Calculated properties

Li6FeCl8 [Fm-3m] / PBEsol+DMFT at 600 K, paramagnetic / largest equal-time local moment along one axis in DMFT 3.88 μ_B / largest PM-state long-lived site magnetic moment along one axis calculated with DMFT 3.9 μ_B / calculated energy gap of the paramagnetic state from dynamical mean-field theory 4.2 eV
orthorhombic PbNi₂TeO₆ [Cmcm] / r²SCAN+rVV10 / ΔE_f -1.2 eV/atom
cubic lanthanum aluminum chloride (La₃AlCl₃) [Pm3̄m], without spin polarization / r2SCAN meta-GGA / volume 31 Å³ per atom
monoclinic SiO₂ [C2/c] / GGA-PBE / calculated energy band gap 5.6 eV; vs observed: SiO2 (phase not stated): band gap 9.0 eV (300 K)
tetragonal cesium barium germanide (Cs₂BaGe₄) [I4/mcm] / r²SCAN+rVV10 / magnetic moment 0.0 μB/atom
orthorhombic cobalt palladium telluride (CoPd₂Te₂) [Ibam] / r2SCAN meta-GGA / volume 18 Å³ per atom
rhombohedral NaSiH₃ [R3m] / r2SCAN meta-GGA / volume 14 Å³ per atom
tetragonal lanthanum rhenium boride (LaRe₂B₂) [I4/mmm] / r2SCAN meta-GGA / magnetic moment 0.0 μB/atom